Simulation summary

HSE06 ΔSCF on r2SCAN geometries predicts that a substitutional In impurity at the Ga site paired with a substitutional Ge impurity at the Ga site (In_Ga–Ge_Ga) in GaN (charge +1, atom: N with 1 Ge at 1.86 Å, 2 Ga at 1.97 to 1.98 Å and 1 In at 2.14 Å, 1.9 Å from the defect) (remark: such values missed their lab check) has a binding-energy shift of the N 1s photoemission peak from its position in the defect-free material of 0.81 eV.